[LAK on r2SCAN geometries] C-substituted InSb (F-43m, 6.25% C occupancy on the Sb site, 9.0×10²⁰ cm⁻³), periodic dopant array, charge state q = 0, cell fixed to the undoped r2SCAN+rVV10 lattice, no SOC (remark: not checked against measurements): computed EC − EV of the undoped host = 0.350 eV
[HSE06 on r2SCAN geometries] Zn₂SnO₄ (P₄₁₂₂) with Hf replacing 6.25% of the Zn atoms, i.e. 1.5×10²¹ Hf atoms per cm³, neutral dopant in a periodic supercell, site coordinated by 6 O, undoped r2SCAN lattice parameters, site symmetry 2, without SOC (remark: not checked against measurements): computed EC − EV of the undoped host = 3.226 eV
[HSE06 on r2SCAN geometries] 4H-SiC (P63mc) doped with oxygen to 1.3×10²¹ cm⁻³ (2.78% of the carbon sites), periodically repeated neutral dopants, k site coordinated by 4 Si, r2SCAN lattice constants of the pristine host, site symmetry m, no SOC (remark: not checked against measurements): computed EC − EV of the undoped host = 3.137 eV
[TASK on r2SCAN geometries] diamond (Fd-3m structure) in which arsenic substitutes for 1.56% of the carbon atoms (2.8×10²¹ impurities per cubic centimeter), non-SOC calculation, ordered array of neutral impurities, host at its undoped r2SCAN lattice constants (remark: not checked against measurements): computed EC − EV of the undoped host = 4.302 eV
[r2SCAN on r2SCAN+rVV10 geometries] F-substituted 2H-MoTe₂ (P63/mmc, 2.08% of Te replaced, N_F = 5.4×10²⁰ cm⁻³), no SOC, bulk layered, periodic neutral dopants at the undoped r2SCAN+rVV10 lattice constants, m site (remark: not checked against measurements): computed EC − EV of the undoped host = 0.878 eV
[HSE06 on r2SCAN+rVV10 geometries] γ-InSe (R3m) with P on 3.12% of the Se sites (5.3×10²⁰ cm⁻³), bulk layered crystal, periodic array of neutral dopants, site beside 3 In (in its layer's lower half, along z), at the undoped r2SCAN+rVV10 lattice, site symmetry 3m, no spin-orbit coupling (remark: not checked against measurements): computed EC − EV of the undoped host = 1.118 eV
[LAK on r2SCAN+rVV10 geometries] Fe-substituted 2H-WS₂ (P63/mmc, 4.17% of W replaced, N_Fe = 7.7×10²⁰ cm⁻³), bulk layered crystal, neutral periodic doping, lattice not relaxed after doping (undoped r2SCAN+rVV10), site symmetry -6m2, without SOC (remark: not checked against measurements): computed EC − EV of the undoped host = 1.193 eV
[LAK on r2SCAN geometries] Mn-doped InGaZnO₄ (R3m, 11.1% of Zn sites substituted, 1.4×10²¹ cm⁻³), Ga and Zn on separate crystal planes, periodically arranged neutral dopants, cell fixed to the undoped r2SCAN one, spin-orbit interaction omitted (remark: not checked against measurements): computed EC − EV of the undoped host = 1.981 eV, computed Eg between filled and empty bands (doped supercell, sampled k-points) = 0.283 eV
[HSE06 on r2SCAN geometries] Si (Fd-3m) with O on 1.56% of the Si sites (7.7×10²⁰ cm⁻³), periodic array of neutral dopants, at the undoped r2SCAN lattice, site symmetry mm2, no spin-orbit coupling (remark: not checked against measurements): computed EC − EV of the undoped host = 1.142 eV
[HSE06 on r2SCAN geometries] α-Ga₂O₃ (R-3c) with a 6.25% Mo fraction on the Ga sublattice (2.6×10²¹ cm⁻³), non-SOC calculation, ordered array of neutral impurities, host at its undoped r2SCAN lattice constants (remark: not checked against measurements): computed EC − EV of the undoped host = 4.616 eV
[r2SCAN] Mg-substituted InSb (F-43m, 1.56% Mg occupancy on the In site, 2.3×10²⁰ cm⁻³), periodic dopant array, charge state q = 0, cell fixed to the undoped r2SCAN+rVV10 lattice, no SOC (remark: not checked against measurements): computed EC − EV of the undoped host = 0.106 eV
[r2SCAN on r2SCAN+rVV10 geometries] Si-substituted 2H-MoTe₂ (P63/mmc, 2.08% of Te replaced, N_Si = 5.4×10²⁰ cm⁻³), layered bulk, neutral dopants in a periodic supercell, undoped r2SCAN+rVV10 lattice parameters, without SOC (remark: not checked against measurements): computed EC − EV of the undoped host = 0.878 eV, computed Eg between filled and empty bands (doped supercell, sampled k-points) = 0.886 eV
[r2SCAN] GaSb (F-43m) with Y on 3.12% of the Ga sites (5.5×10²⁰ cm⁻³), periodic array of neutral dopants, at the undoped r2SCAN+rVV10 lattice, site symmetry 3m, no spin-orbit coupling (remark: not checked against measurements): computed EC − EV of the undoped host = 0.506 eV
[r2SCAN on r2SCAN+rVV10 geometries] Fe-substituted 2H-MoSe₂ (P63/mmc, 4.17% of Mo replaced, N_Fe = 6.7×10²⁰ cm⁻³), bulk layered host, neutral dopants in periodic supercell geometry, lattice held at undoped r2SCAN+rVV10 values, site sym. mm2, w/o SOC (remark: not checked against measurements): computed EC − EV of the undoped host = 0.998 eV
[HSE06 on r2SCAN geometries] cubic BN (F-43m) doped with Zn on 6.25% of the B sites (5.3×10²¹ cm⁻³), periodic array of neutral dopants, at the undoped r2SCAN lattice, no spin-orbit coupling (remark: not checked against measurements): computed EC − EV of the undoped host = 5.787 eV
[TASK on r2SCAN geometries] 4H-SiC (space group P6₃mc) with 1.56% of the Si atoms replaced by In (7.6×10²⁰ cm⁻³), periodic neutral impurity centers of 3m symmetry, hexagonal site with a first shell of 4 C, pristine r2SCAN lattice vectors, non-SOC calculation (remark: not checked against measurements): computed EC − EV of the undoped host = 2.955 eV